Cs2Mg2(SO4)3 [P63], (11-20) surface by DFT (r2SCAN) -> surface energy 0.50 J/m²
Na$_{4}$O(SO$_{4}$) [I-4, tetragonal] by DFT (r2SCAN) -> hole self-trapping energy 0.70 eV, depth of the self-trapped hole's level 1.58 eV
(11-22) AcCuSi surface [P-6m2, hexagonal] by DFT (r2SCAN) -> work function 3.20 eV
La3RuIn [Pm-3m] by DFT (r2SCAN) -> volume 32.5 Å³ per atom
HKMG stack (NbN gate, 1.4 nm HfO$_{2}$, 0.8 nm SiO$_{2}$ IL) with 1 Al at the cap plane, 3 N at the O plane, 1 Re + 3 W at the contact plane and 4 C at the 2nd plane by DFT (PBE) -> work of separation 6.93 J/m²
SiO2: α-quartz with 2 H added, structure 149729 by PBEsol -> energy from the start -2.62 eV
⅓ CH3 + ⅓ Cl + ⅓ SiH3 on Si(111) at −1% strain by DFT (PBEsol) -> grafting energy -0.123 eV per site
Cs$_{2}$LiScBr$_{6}$ [Fm-3m, cubic] by r²SCAN+rVV10 -> formation energy -2.02 eV per atom
Hf$_{3}$Rh$_{4}$HgCd [I4mm, tetragonal] by r²SCAN+rVV10 -> volume 17.4 Å³ per atom
PbCdI3 [#164] by hybrid DFT (HSE06) -> calculated band gap 2.48 eV
melilite-type Sr$_{2}$MgSi$_{2}$O$_{7}$ by DFT (r2SCAN) -> magnetic moment 0.00 μB per atom
Ti4N5 [C2/m] by DFT (r2SCAN) -> formation energy -1.73 eV per atom